First-principles data

With ωB97M-V//r²SCAN+rVV10, we obtain for the reaction O-H* + GaMe3 → O-GaMe2* + CH4 (GaMe3 = trimethylgallium) on amorphous HfO2 surface with an OH density of 6.7 nm⁻² (1.19 nm² surface unit cell) (remark: not checked against measurements; one patch of a glass that a learned potential made) an energy of the adsorbed products relative to the separated reactants of -2.31 eV, a ΔE_rxn (separated reactants → separated products) of -2.09 eV and an energy cost of desorbing the volatile by-product of 0.22 eV.
Calculations on the reaction Mo(NtBu)2(NMe2)2 → Mo(NtBu)2(NMe2)* + NMe2* (Mo(NtBu)2(NMe2)2 = bis(tert-butylimido)bis(dimethylamido)molybdenum) at a full inhibitor layer of butanal (bound by butanal → C4H7O* + ½ H2; 5.6 per nm²), less one molecule per cell, on clean (100) surface of TiN (1.78 nm² surface unit cell) with r²SCAN+rVV10 (remark: not checked against measurements; a product has no bond to the surface, and might desorb) yield an energy of the adsorbed products relative to the separated reactants of 0.19 eV.
Calculations on MoO((CH3)3CN)* decomposition to MoO* and (CH3)3CN* over Mo(110) with r²SCAN+rVV10//rev-vdW-DF2 (remark: this method puts whole depositions too far uphill; a ligand is bound by another atom than usual) yield a ΔEr (each adsorbed species calculated separately) of 0.27 eV.
With optB88-vdW//rev-vdW-DF2, we obtain for c-[C(CHCH)CHCHCHCH]* + O* → c-[C(CHC)CHCHCHCH]* + OH* on Co(0001) (remark: not checked against measurements) a ΔEr (each adsorbed species calculated separately) of 0.27 eV.
With optB88-vdW//rev-vdW-DF2, we obtain for the reaction Ni(EtCp)2* + H* → Ni(EtCp)* + EtCpH* on Ni/Si-terminated NiSi(111) (EtCpH: 1-ethylcyclopentadiene) (remark: this method puts whole depositions too far uphill) a ΔEr (each adsorbed species calculated separately) of -2.23 eV.
With optB88-vdW//rev-vdW-DF2, we obtain for the reaction CH3* → CH2* + H* on Si-terminated C49-TiSi2(021) (axes a < c < b) (remark: not checked against measurements) a ΔEr (each adsorbed species calculated separately) of 0.41 eV.
Calculations on cleavage of iodine from surface-bound NbI2, with NbI and I both staying adsorbed, on NbSi2(10-12) terminated by silicon with optB88-vdW//rev-vdW-DF2 (remark: this method puts whole depositions too far uphill; the surface itself rearranges) yield a ΔEr (each adsorbed species calculated separately) of 0.14 eV.
With r²SCAN+rVV10, we obtain for the reaction Ru(EtCp)2 → C14H17Ru* + H* (by C-H scission; Ru(EtCp)2 = bis(ethylcyclopentadienyl)ruthenium) at a full inhibitor layer of 1,3-dimethylimidazol-2-ylidene (bound by IMe → C5H7N2* + ½ H2; 3.4 per nm²) on clean (111) facet of Cu (1.48 nm² surface unit cell) (remark: not checked against measurements; the inhibitors move aside, over an unknown barrier) an energy of the adsorbed products relative to the separated reactants of 1.18 eV.
With HSE06-D3(BJ)//r²SCAN+rVV10, we obtain for the reaction [C6H5N]H* + Hf(NMe2)4 → [C6H5N]Hf(NMe2)3* + HNMe2 (Hf(NMe2)4 = tetrakis(dimethylamido)hafnium) at a full inhibitor layer of aniline (bound by aniline + OH* → C6H6N* + H2O; 2.3 per nm²), less one molecule per cell, on hydroxylated m-ZrO2(-111), bridging OH coverage 4.5 nm⁻² (1.33 nm² surface unit cell) (remark: not checked against measurements) an energy of the adsorbed products relative to the separated reactants of -2.50 eV and a ΔE_rxn (separated reactants → separated products) of -2.98 eV.
With r²SCAN+rVV10, we obtain for the etch step *WCl3 + *Cl → WCl4(g) (the W is an adatom, and takes Cl from the terrace) on W(110) bearing 0.9 terrace Cl per nm² (surface unit cell of 1.13 nm²) (remark: not checked against measurements; a structure isn't fully relaxed) an energy change to the adsorbed product in its lowest-energy binding mode found of 0.59 eV.
Calculations on cleavage of hydrogen from surface-bound SiHCl2, with SiCl2 and H both staying adsorbed, on Mo5Si3(110) terminated by silicon with RPBE//rev-vdW-DF2 (remark: not checked against measurements) yield a ΔEr (each adsorbed species calculated separately) of -0.09 eV.
Calculations on the reaction SiCl4* → SiCl3* + Cl* on Si-terminated IrSi(011) (axes b < a < c) with optB88-vdW//rev-vdW-DF2 (remark: not checked against measurements) yield a ΔEr (each adsorbed species calculated separately) of -1.57 eV.
With r²SCAN+rVV10//rev-vdW-DF2, we obtain for the reaction Ir(chd)* → Ir* + chd* on Ir(211) (chd: 1,3-cyclohexadiene) (remark: this method puts whole depositions too far uphill) a ΔEr (each adsorbed species calculated separately) of -0.14 eV.
Calculations on the reaction CH3* + H* → CH4(g) (recombinative desorption) at two bonded surface atoms (Si-CH3 and C-H) on otherwise H-saturated 4H-SiC(11-20) (surface cell area 1.07 nm²) with HSE06-D3(BJ)//r²SCAN+rVV10 (remark: not checked against measurements) yield a ΔE_rxn (separated products) of 2.85 eV, an E_rxn, adsorbed final state, no desorption of 2.62 eV and an energy needed to release the adsorbed product into the gas phase of 0.23 eV.
With RPBE//rev-vdW-DF2, we obtain for H abstraction from CH3CH2OH* to give CH2CH2OH* and H* on Ru(0001) bearing 1.3 PhEt per nm² (1.59 nm² cell, PhEt: ethylbenzene) (remark: not checked against measurements) a ΔEr (each adsorbed species calculated separately) of 0.29 eV.
With rev-vdW-DF2, we obtain for the decomposition of surface-bound SiICH3 to surface-bound CH3 and SiI on silicon-terminated TaSi2(10-12) (remark: not checked against measurements) a ΔEr (each adsorbed species calculated separately) of -0.42 eV.
With HSE06-D3(BJ)//r²SCAN+rVV10, we obtain for the etch step (*Ge)SiF3 + HF(g) → *GeH + SiF4(g) (HF breaking the last Si-Ge back bond; once the site has reacted with 2 F2; Ge in place of two of the site's Si neighbours) on Si(100) 2×1 with both atoms of every dimer bearing one F (surface unit cell of 1.18 nm²) (remark: not checked against measurements; other bonds change too) a ΔE_rxn (separated reactants → separated products) of -1.15 eV, an E(adsorbed products) − E(separated reactants) of -1.52 eV and an energy of the desorbed gaseous product relative to its adsorbed state of 0.36 eV.
With rev-vdW-DF2, we obtain for the surface reaction CH2CCHCHCHCHCC(a) → CH2CCHCH(a) + CHCHCC(a) over Si-terminated PtSi(011) (axes b < a < c) (remark: not checked against measurements) a ΔEr (each adsorbed species calculated separately) of -0.12 eV.
Calculations on the reaction W((CH3)3CN)* → W* + (CH3)3CN* on Si-terminated tetragonal WSi2(112) with r²SCAN+rVV10//rev-vdW-DF2 (remark: this method puts whole depositions too far uphill) yield a ΔEr (each adsorbed species calculated separately) of 0.94 eV.
Calculations on dissociation of adsorbed CH3O into adsorbed CH3 and an adsorbed O atom on Ni-terminated δ-Ni2Si(100) (axes b < a < c) with rev-vdW-DF2 (remark: not checked against measurements) yield a ΔEr (each adsorbed species calculated separately) of -0.31 eV.
With RPBE//rev-vdW-DF2, we obtain for CH3CNCH3* → CH3NCCH2* + H* on Al/Ni-terminated NiAl(110) (remark: not checked against measurements) a ΔEr (each adsorbed species calculated separately) of 0.38 eV.
With RPBE//r²SCAN+rVV10, we obtain for the reaction CH3* → CH2* + H* (decomposition of an adsorbed fragment; the group's H moves to a surface N atom that is three or more bonds from its site, and its C atom bonds to a surface Ga atom that is two bonds from its site) at two bonded surface atoms (Ga-CH3 and N-H) on otherwise clean GaN(11-20) surface (surface cell area 1.14 nm²) (remark: not checked against measurements) a reaction energy, E(products) − E(reactants) of 1.57 eV and a reaction energy to the product, at the best site found of 0.56 eV.
With rev-vdW-DF2//r²SCAN+rVV10, we obtain for the reaction OH* + MeSO3H → O3SMe* + H2O (surface group's replacement) on OH-covered bixbyite In2O3(111), bridging OH site density 3.4 per nm² (surface cell area 1.78 nm²) (remark: not checked against measurements) a reaction energy ΔE, separated reactants → separated products, at the most favorable site found of -1.45 eV.
Calculations on the AlH(CH3)2 + ScBr3 → AlH(CH3)2Br + ScBr2 reaction with all species adsorbed on Al/Sc-terminated Al3Sc(111) with rev-vdW-DF2 (remark: this method puts whole depositions too far uphill) yield a ΔEr (each adsorbed species calculated separately) of 0.85 eV.